Computed values

Within r2SCAN+rVV10, MgMnAu2 (110) (No. 225) (t_film = 4.5 Å) is found to have a net spin moment of 1.1 Bohr magnetons per atom. PuOCl (No. 129) was studied in HISS, where its net spin moment equals 1.7 Bohr magnetons per atom. Within r²SCAN, MnPt2Ni9 (0001) (No. 164) (t_film = 6.2 Å) is found to have a net spin moment of 1.0 Bohr magnetons per atom. Within PBEsol+SOC, K2AgVCl6 (10-10) (No. 164) (t_film = 5.9 Å) is found to have a net spin moment of 0.2 Bohr magnetons per atom. Within GGA-PBEsol, ScHfCuGa (110) (No. 216) (t_film = 9.2 Å) is found to have a net spin moment of 0.0 Bohr magnetons per atom. Within HSE, BaNiO2 (No. 152) is found to have a net spin moment of 0.5 Bohr magnetons per atom. Within r²SCAN, the (100) surface of EuRhSi3 (I4mm) (6.2 Å film) is found to have a net spin moment of 1.4 Bohr magnetons per atom. Within r²SCAN, Zr2FeZn (No. 65) is found to have a net spin moment of 0.1 Bohr magnetons per atom. Within MS2, CuAl2-type Fe2B (101) (t_film = 6.4 Å) is found to have a net spin moment of 1.5 Bohr magnetons per atom. rock salt USb (110) (t_film = 8.6 Å) was studied in r²SCAN, where its net spin moment equals 1.5 Bohr magnetons per atom. Within SCAN+rVV10, CrRh3 (311) (No. 221) (t_film = 6.8 Å) is found to have a net spin moment of 0.6 Bohr magnetons per atom. Within r²SCAN, Fe5Si (11-20) (No. 164) (t_film = 7.9 Å) is found to have a net spin moment of 2.1 Bohr magnetons per atom. A two-dimensional structure of KOsOBr4 (No. 12) (2 monolayers) was studied in r2SCAN+rVV10 (remark: doubtful), where its net spin moment equals 0.0 Bohr magnetons per atom. A (110) film of FeCoZn (about 10 Å thick, with Ni for the outermost Co) was studied in HSE, where its net spin moment equals 1.5 Bohr magnetons per atom. Fe7Co (100) (No. 139) (t_film = 9.9 Å) was studied in GGA-PBEsol, where its net spin moment equals 2.4 Bohr magnetons per atom. Within r²SCAN, the (110) surface of MgMnF4 (C2/c) (9.2 Å film) is found to have a net spin moment of 0.8 Bohr magnetons per atom. A two-dimensional structure of V2SnPt2Se10 (No. 8) (2 monolayers) was studied in rVV10, where its net spin moment equals 0.1 Bohr magnetons per atom. Fe11Si (010) (No. 65) (t_film = 11.8 Å) was studied in HSE, where its net spin moment equals 2.5 Bohr magnetons per atom. Co4Ni2Zn2C (No. 123) was studied in r²SCAN, where its net spin moment equals 0.5 Bohr magnetons per atom. PtNi5 (10-10) (No. 164) (t_film = 4.4 Å) was studied in r²SCAN, where its net spin moment equals 0.8 Bohr magnetons per atom. ZrTi2Fe3 (110) (No. 123) (t_film = 6.3 Å) was studied in r²SCAN (remark: doubtful), where its net spin moment equals 0.4 Bohr magnetons per atom. A sheet of MnPSe4 (C2/m) (1 layer) was studied in GGA-PBEsol, where its net spin moment equals 0.4 Bohr magnetons per atom. Within LDA, FePt4 (No. 87) is found to have a net spin moment of 0.7 Bohr magnetons per atom. Within GGA-PBEsol, a (100) slab of TiCo2Al2 (with a thickness of about 11 Å) is found to have a net spin moment of 0.2 Bohr magnetons per atom.